DFT results

## anatase TiO2 with 1 Ti replaced by Ge in a supercell of 8 formula units, stress-free P-42m crystal, ideal anatase frame, a no longer than b
r²SCAN+rVV10 results
remark: this method missed its lab check
soft-mode frequency along a: 186 cm-1
soft-mode frequency along b: 186 cm-1
soft-mode frequency along c: 348 cm-1
soft-mode share of the ionic permittivity along a: 0.11
soft-mode share of the ionic permittivity along b: 0.11
soft-mode share of the ionic permittivity along c: 0.51

## defective CaTiO3 in the perovskite structure with 1 O vacancy and 1 Ti-site Ca per 8 f.u., stress-free P1 cell, most stable ordering found, pseudocubic frame with a ≤ b ≤ c
DFT (LDA) results
remark: the same calculation in r2SCAN+rVV10 missed its lab check; the cell is polar, so this may be a frozen ferroelectric's response
soft-mode frequency along a: 63 cm-1
soft-mode frequency along b: 95 cm-1
soft-mode frequency along c: 150 cm-1
soft-mode share of the ionic permittivity along a: 0.14
soft-mode share of the ionic permittivity along b: 0.31
soft-mode share of the ionic permittivity along c: 0.16

## B1 MgO with 5 substitutional Be on the Mg sublattice per 16-formula-unit supercell, SQS, no configurational averaging, zero stress, space group: P1, pseudocubic axes: a ≤ b ≤ c
DFT (LDA) results
remark: the same calculation in r2SCAN+rVV10 missed its lab check
soft-mode frequency along a: 136 cm-1
soft-mode frequency along b: 210 cm-1
soft-mode frequency along c: 351 cm-1
soft-mode share of the ionic permittivity along a: 0.39
soft-mode share of the ionic permittivity along b: 0.09
soft-mode share of the ionic permittivity along c: 0.10

## perovskite-phase KNbO3, (001)-oriented film under -3% biaxial strain, space group P4mm, pseudocubic setting with a ≤ b
r²SCAN+rVV10 results
remark: this method missed its lab check; the cell is polar, so this may be a frozen ferroelectric's response; r2SCAN+rVV10 missed a lab check of how strain shifts anatase's soft mode
soft-mode frequency along a: 136 cm-1
soft-mode frequency along b: 136 cm-1
soft-mode frequency along c: 193 cm-1
soft-mode share of the ionic permittivity along a: 0.89
soft-mode share of the ionic permittivity along b: 0.89
soft-mode share of the ionic permittivity along c: 0.18

## periodic stack of TiO2 and ZrO2 (110) layers sharing one rutile lattice, layers alternately 2 and 2 cation planes thick, unstressed P-1 cell, parent rutile coordinate system with a ≤ b
DFT-PBEsol results
remark: the same calculation in r2SCAN+rVV10 missed its lab check; undoped rutile TiO2 comes out much too soft
soft-mode frequency along a: 171 cm-1
soft-mode frequency along b: 157 cm-1
soft-mode frequency along c: 75 cm-1
soft-mode share of the ionic permittivity along a: 0.51
soft-mode share of the ionic permittivity along b: 0.12
soft-mode share of the ionic permittivity along c: 0.32

## Ti- and O-deficient CaTiO3 perovskite (1 V_Ti and 2 V_O in 8 formula units), stress-free P1 cell, most stable ordering found, pseudocubic frame with a ≤ b ≤ c
DFT-PBEsol results
remark: the same calculation in r2SCAN+rVV10 missed its lab check; the cell is polar, so this may be a frozen ferroelectric's response
soft-mode frequency along a: 83 cm-1
soft-mode frequency along b: 83 cm-1
soft-mode frequency along c: 103 cm-1
soft-mode share of the ionic permittivity along a: 0.13
soft-mode share of the ionic permittivity along b: 0.16
soft-mode share of the ionic permittivity along c: 0.30

## rutile-phase TiO2 doped substitutionally with 1 Gd in place of Ti and interstitially with 1 H per 8 formula units, energetically most favorable arrangement found, stress-free (P1), referred to the ideal rutile cell with a ≤ b
r²SCAN+rVV10 results
remark: this method missed its lab check; the cell is polar, so this may be a frozen ferroelectric's response; undoped rutile TiO2 comes out much too soft
soft-mode frequency along a: 189 cm-1
soft-mode frequency along b: 189 cm-1
soft-mode frequency along c: 112 cm-1
soft-mode share of the ionic permittivity along a: 0.29
soft-mode share of the ionic permittivity along b: 0.28
soft-mode share of the ionic permittivity along c: 0.30

## (In, Sb) co-doped rutile TiO2 with 1 In and 1 Sb on Ti sites in 8 formula units, lowest-energy arrangement identified, zero stress, space group Cm (No. 8), axes of the ideal rutile cell with a ≤ b
DFT (LDA) results
remark: the same calculation in r2SCAN+rVV10 missed its lab check; the cell is polar, so this may be a frozen ferroelectric's response; undoped rutile TiO2 comes out much too soft
soft-mode frequency along a: 78 cm-1
soft-mode frequency along b: 78 cm-1
soft-mode frequency along c: 98 cm-1
soft-mode share of the ionic permittivity along a: 0.17
soft-mode share of the ionic permittivity along b: 0.17
soft-mode share of the ionic permittivity along c: 0.36

## rutile TiO2 with 1 Sn for Ti in 8 formula units, (110) film clamped to the lattice of MoO2, space group Cm, the ideal rutile cell's axes a ≤ b
r²SCAN+rVV10 results
remark: this method missed its lab check; the cell is polar, so this may be a frozen ferroelectric's response; r2SCAN+rVV10 missed a lab check of how strain shifts anatase's soft mode; undoped rutile TiO2 comes out much too soft
soft-mode frequency along a: 80 cm-1
soft-mode frequency along b: 80 cm-1
soft-mode frequency along c: 136 cm-1
soft-mode share of the ionic permittivity along a: 0.14
soft-mode share of the ionic permittivity along b: 0.14
soft-mode share of the ionic permittivity along c: 0.23

## layered Ruddlesden-Popper perovskite Ba2HfO4, sp. gr. I4/mmm, zero external stress, indexed on the ideal Ruddlesden-Popper cell, b ≥ a
r²SCAN+rVV10 results
remark: this method missed its lab check
soft-mode frequency along a: 109 cm-1
soft-mode frequency along b: 109 cm-1
soft-mode frequency along c: 143 cm-1
soft-mode share of the ionic permittivity along a: 0.45
soft-mode share of the ionic permittivity along b: 0.45
soft-mode share of the ionic permittivity along c: 0.33

## TiO2 in the anatase structure, film with +1% equibiaxial strain in the (112) plane, C2/c symmetry, undistorted anatase axes ordered a ≤ b
r²SCAN+rVV10 results
remark: this method missed its lab check; r2SCAN+rVV10 missed a lab check of how strain shifts anatase's soft mode
soft-mode frequency along a: 233 cm-1
soft-mode frequency along b: 233 cm-1
soft-mode frequency along c: 334 cm-1
soft-mode share of the ionic permittivity along a: 0.44
soft-mode share of the ionic permittivity along b: 0.44
soft-mode share of the ionic permittivity along c: 0.99

## rutile TiO2 with 1 Zr for Ti in 8 formula units, (101) film clamped to the lattice of MoO2, space group P1, the ideal rutile cell's axes
r²SCAN+rVV10 results
remark: this method missed its lab check; for one orientation of the dopants; the cell is polar, so this may be a frozen ferroelectric's response; r2SCAN+rVV10 missed a lab check of how strain shifts anatase's soft mode; undoped rutile TiO2 comes out much too soft
soft-mode frequency along a: 75 cm-1
soft-mode frequency along b: 49 cm-1
soft-mode frequency along c: 75 cm-1
soft-mode share of the ionic permittivity along a: 0.28
soft-mode share of the ionic permittivity along b: 0.24
soft-mode share of the ionic permittivity along c: 0.10

## rock-salt MgO, (111) film at +1% biaxial strain, space group R-3m, pseudocubic axes a ≤ b ≤ c
r²SCAN+rVV10 results
remark: this method missed its lab check; r2SCAN+rVV10 missed a lab check of how strain shifts anatase's soft mode
soft-mode frequency along a: 396 cm-1
soft-mode frequency along b: 396 cm-1
soft-mode frequency along c: 396 cm-1
soft-mode share of the ionic permittivity along a: 0.33
soft-mode share of the ionic permittivity along b: 0.33
soft-mode share of the ionic permittivity along c: 0.33

## rutile TiO2 with 2 Al_Ti and 1 V_O per 16-f.u. cell, lowest-energy configuration found, (101) film strained 50% of the way to the MoO2 lattice, space group P1, ideal rutile axes
DFT (LDA) results
remark: the same calculation in r2SCAN+rVV10 missed its lab check; the rutile cell can't hold a distortion that may lower it; for one orientation of the dopants; the cell is polar, so this may be a frozen ferroelectric's response; r2SCAN+rVV10 missed a lab check of how strain shifts anatase's soft mode; undoped rutile TiO2 comes out much too soft
soft-mode frequency along a: 77 cm-1
soft-mode frequency along b: 77 cm-1
soft-mode frequency along c: 77 cm-1
soft-mode share of the ionic permittivity along a: 0.28
soft-mode share of the ionic permittivity along b: 0.38
soft-mode share of the ionic permittivity along c: 0.31

## perovskite SrZrO3 with 4 Ca for Sr in 8 formula units, one quasi-random cell, stress-free, space group Pm, pseudocubic axes a ≤ b ≤ c
r²SCAN+rVV10 results
remark: this method missed its lab check; the perovskite cell's tilts and polarity may come from its cation order; the cell is polar, so this may be a frozen ferroelectric's response
soft-mode frequency along a: 103 cm-1
soft-mode frequency along b: 165 cm-1
soft-mode frequency along c: 178 cm-1
soft-mode share of the ionic permittivity along a: 0.12
soft-mode share of the ionic permittivity along b: 0.15
soft-mode share of the ionic permittivity along c: 0.12

## rutile TiO2 with 1 La for Ti and 1 P for Ti in 8 formula units, lowest arrangement found, stress-free, space group P1, the ideal rutile cell's axes a ≤ b
DFT (LDA) results
remark: the same calculation in r2SCAN+rVV10 missed its lab check; the rutile cell is partly reconstructed; undoped rutile TiO2 comes out much too soft
soft-mode frequency along a: 87 cm-1
soft-mode frequency along b: 234 cm-1
soft-mode frequency along c: 201 cm-1
soft-mode share of the ionic permittivity along a: 0.19
soft-mode share of the ionic permittivity along b: 0.12
soft-mode share of the ionic permittivity along c: 0.14

## Sc/Nb-substituted SrHfO3 in the perovskite structure (1 Hf-site Sc and 1 Hf-site Nb per 8 f.u.), stress-free P-1 structure, most stable ordering found, pseudocubic frame with a ≤ b ≤ c
r²SCAN+rVV10 results
remark: this method missed its lab check
soft-mode frequency along a: 129 cm-1
soft-mode frequency along b: 138 cm-1
soft-mode frequency along c: 138 cm-1
soft-mode share of the ionic permittivity along a: 0.12
soft-mode share of the ionic permittivity along b: 0.13
soft-mode share of the ionic permittivity along c: 0.11

## Ruddlesden-Popper Sr2TiO4 with 1 Ti replaced by Zr per 4 formula units, sp. gr. P4/m, zero external stress, indexed on the ideal Ruddlesden-Popper cell, b ≥ a
DFT (LDA) results
remark: the same calculation in r2SCAN+rVV10 missed its lab check
soft-mode frequency along a: 110 cm-1
soft-mode frequency along b: 110 cm-1
soft-mode frequency along c: 224 cm-1
soft-mode share of the ionic permittivity along a: 0.59
soft-mode share of the ionic permittivity along b: 0.59
soft-mode share of the ionic permittivity along c: 0.22

## anatase TiO2 supercell of 16 formula units with 1 Be substituting for Ti and 2 F for O, stress-free P1 structure, lowest-energy arrangement identified, parent anatase axes, a ≤ b
DFT (LDA) results
remark: the same calculation in r2SCAN+rVV10 missed its lab check; the cell is polar, so this may be a frozen ferroelectric's response
soft-mode frequency along a: 256 cm-1
soft-mode frequency along b: 255 cm-1
soft-mode frequency along c: 345 cm-1
soft-mode share of the ionic permittivity along a: 0.11
soft-mode share of the ionic permittivity along b: 0.23
soft-mode share of the ionic permittivity along c: 0.19

## anatase TiO2 with 3 Si for Ti in 8 formula units, one quasi-random cell, stress-free, space group P2, the ideal anatase cell's axes a ≤ b
DFT (LDA) results
remark: the same calculation in r2SCAN+rVV10 missed its lab check
soft-mode frequency along a: 359 cm-1
soft-mode frequency along b: 359 cm-1
soft-mode frequency along c: 227 cm-1
soft-mode share of the ionic permittivity along a: 0.12
soft-mode share of the ionic permittivity along b: 0.12
soft-mode share of the ionic permittivity along c: 0.17

## Ba-alloyed SrTiO3 perovskite with 4 Ba on the Sr sublattice per 8 formula units, one quasi-random cell, (110) film at +2% biaxial strain, space group Cc, pseudocubic axes a ≤ b
DFT (LDA) results
remark: the same calculation in r2SCAN+rVV10 missed its lab check; for one orientation of the dopants; the cell is polar, so this may be a frozen ferroelectric's response; r2SCAN+rVV10 missed a lab check of how strain shifts anatase's soft mode; omits the quantum motion that keeps real SrTiO3 non-polar
soft-mode frequency along a: 80 cm-1
soft-mode frequency along b: 80 cm-1
soft-mode frequency along c: 80 cm-1
soft-mode share of the ionic permittivity along a: 0.18
soft-mode share of the ionic permittivity along b: 0.18
soft-mode share of the ionic permittivity along c: 0.19

## rutile TiO2 with 1 Si for Ti in 8 formula units, (101) film clamped to the lattice of RuO2, space group P-1, the ideal rutile cell's axes
DFT (LDA) results
remark: the same calculation in r2SCAN+rVV10 missed its lab check; r2SCAN+rVV10 missed a lab check of how strain shifts anatase's soft mode; undoped rutile TiO2 comes out much too soft
soft-mode frequency along a: 156 cm-1
soft-mode frequency along b: 156 cm-1
soft-mode frequency along c: 126 cm-1
soft-mode share of the ionic permittivity along a: 0.36
soft-mode share of the ionic permittivity along b: 0.26
soft-mode share of the ionic permittivity along c: 0.36

## rutile TiO2, (110) film strained 25% of the way to the lattice of WO2, space group Imma, the ideal rutile cell's axes a ≤ b
DFT (LDA) results
remark: the same calculation in r2SCAN+rVV10 missed its lab check; r2SCAN+rVV10 missed a lab check of how strain shifts anatase's soft mode; undoped rutile TiO2 comes out much too soft
soft-mode frequency along a: 107 cm-1
soft-mode frequency along b: 107 cm-1
soft-mode frequency along c: 101 cm-1
soft-mode share of the ionic permittivity along a: 0.17
soft-mode share of the ionic permittivity along b: 0.17
soft-mode share of the ionic permittivity along c: 0.31

## anatase TiO2 with 4 Ti replaced by Hf in a supercell of 8 formula units, single SQS, zero stress, space group P21, ideal anatase axes with a ≤ b
DFT-PBEsol results
remark: the same calculation in r2SCAN+rVV10 missed its lab check; the cell is polar, so this may be a frozen ferroelectric's response
soft-mode frequency along a: 40 cm-1
soft-mode frequency along b: 40 cm-1
soft-mode frequency along c: 94 cm-1
soft-mode share of the ionic permittivity along a: 0.11
soft-mode share of the ionic permittivity along b: 0.11
soft-mode share of the ionic permittivity along c: 0.17